Computed values

DFT-HSE06 run on Al2B2P3Sb [P3m1] finished: theoretical bandgap = 0.00 eV
GAM run on monoclinic Ag2ZnSiSSe3 [Cm] finished: modulus of rigidity (Hill average) = 17.01 GPa, VRH Young's modulus = 44.94 GPa, νH = 0.321, longitudinal wave velocity of the polycrystalline aggregate = 3.692 km/s, S-wave velocity of the polycrystalline material = 1.895 km/s
DFT-PBEsol run on TiZnGa2 [P4/mmm] finished: DOS within ~0.2 eV of EF = 0.281 states/eV per atom, ⟨vF⟩ = 6.750 10⁵ m/s, modulus of rigidity (Hill average) = 75.23 GPa, VRH Young's modulus = 186.0 GPa, C11 = 214.9 GPa, C12 = 66.93 GPa
rVV10 run on orthorhombic C2H4S2 [Pna21] finished: CBM effective mass = 2.25 m_e
mBEEF run on orthorhombic PdNi [Cmcm], ferromagnetic (100) sheets with alternating magnetization (remark: doubtful: it includes the strain energy of another functional's geometry) finished: ΔE relative to the ferromagnetic (FM) start = 34.98 meV per Ni atom
DFT-r2SCAN run on orthorhombic NbMo3 [Immm] finished: formation energy = -0.09 eV atom⁻¹
DFT-PBEsol run on monoclinic Ge10SSeTe8 [C2/m] finished: volume = 24.6 Å³/atom
rVV10 run on C5H8Cl8V2O5 [P21/c] finished: volume = 14.9 Å³/atom
rMS-RPBEl run on RuNi3Ge2Si2 [Amm2] (remark: doubtful: it includes the strain energy of another functional's geometry) finished: formation energy = -0.34 eV atom⁻¹
DFT-PBEsol run on Pd6CoAl2 [Fmmm], +2% biaxial strain in the (001) plane finished: distance from aluminum to the furthest atom in its first coordination sphere = 2.968 Å, out-of-plane strain normal to (001) = -2.612 %
optPBE-vdW run on MgSc2Se4 [I-4] finished: lowest zone-center optical phonon frequency (negative if imaginary) = 65.27 cm⁻¹
DD-r2SCANH run on Sn2PtS6 [C2/m], -0.5% biaxial strain in the (001) plane finished: theoretical minimum direct band gap = 2.517 eV
DFT-HSE06 run on orthorhombic Ga4PAsSb2 [Amm2] finished: onset of the high-absorption region (α ≥ 10/μm) = 2.128 eV, power reflection coefficient at 589 nm = 35.32 %, 589 nm refractive index = 3.877, k (589 nm) = 0.441, 193 nm refractive index = 1.400, k (193 nm) = 2.691
DFT-PBEsol run on monoclinic Ru3Al5 [C2/m], lattice fixed to that of Ni3Al5 finished: DOS within ~0.2 eV of EF = 0.533 states/eV per atom
PBEsol+SOC run on PbVS3 [Cmc21], spins alternating (001) planes finished: theoretical bandgap = 0.00 eV
MACE-MPA-0 (machine-learned potential) run on monoclinic Cu2ZnSnSTe3 [Cm] finished: incompressibility = 46 GPa